Simulation summary

Calculations on a (11-20)-oriented surface of TaVCrC2 (space group #160) (slab thickness = 5.9 Å) with DFT (PBEsol) yield a vacuum work function of 3.95 eV.
Calculations on a (100)-oriented surface of SrCu2As2 (space group #129) (slab thickness = 8.5 Å) with DFT (PBEsol) yield a vacuum work function of 4.06 eV.
With HSE06 hybrid DFT, we obtain for the (100) surface of MoPd2 (space group Cmcm) (12.3 Å film) a vacuum work function of 4.99 eV.
Calculations on a (10-10)-oriented surface of Mg3La3Ir2Au (space group #189) (slab thickness = 6.5 Å) with r2SCAN meta-GGA yield a vacuum work function of 2.64 eV.
With r2SCAN meta-GGA, we obtain for a (10-10)-oriented surface of Ag7Cu2 (space group #164) (slab thickness = 9.8 Å) a vacuum work function of 4.29 eV.
Calculations on a (0001)-oriented surface of Ni2Se3 (space group #167) (slab thickness = 5.2 Å) with DFT (PBEsol) yield a vacuum work function of 5.41 eV.
Calculations on a (110)-oriented surface of MgMnAu2 (space group #123) (slab thickness = 11.3 Å) with mBEEF yield a vacuum work function of 4.40 eV.
With r²SCAN+D3(BJ)-ATM, we obtain for a (10-10)-oriented surface of Mg3Ir2CuIn3 (space group #189) (slab thickness = 19.8 Å) a vacuum work function of 4.17 eV.